Computed values

ordered Cs0.375Rb0.625H (R-3m, no. 166); r2SCAN+rVV10; energy spacing of the two uppermost valence bands 0.09 eV
La3Pt2Au3 (Cmcm); DFT (r2SCAN); reflectance at a wavelength of 450 nm 44 %; reflectance at a wavelength of 550 nm 43 %; reflectance at a wavelength of 633 nm 45 %; reflectance at a wavelength of 650 nm 46 %
cesium barium plutonium oxide (CsBa2PuO6) (P21/c, no. 14); DFT (r2SCAN); theoretical VBM–CBM gap 2.0 eV
Ca3Ta2O8 (I41/a); DFT (r2SCAN); mh* (ab plane) 14 m_e; hole effective mass along c 15 m_e
intermetallic LaAgIn2 (Cmcm, no. 63); DFT (r2SCAN); B0 64 GPa
Nb3MnIr4 (Pmma), 193Ir Mössbauer spectrum; DFT (r2SCAN); average Mössbauer isomer shift (IS) referenced to iridium metal 1.04 mm/s
lanthanum magnesium indium oxide (LaMgIn4O8) (R3m, no. 160); DFT (r2SCAN); shortest Mg–O distance 2.12 Å; shortest In–O distance 2.17 Å; shortest La–O distance 2.27 Å
BaSrMgBi2 (Cmc21); r2SCAN shifted to the HSE06 gap + spin-orbit coupling; long-wavelength refractive index 3.43; ε∞ 11.7; index of refraction at 589 nm 3.93; Δn (long-wavelength limit) 0.046; birefringence (λ = 589 nm) 0.273; direct absorption edge (α = 1 μm⁻¹) 0.60 eV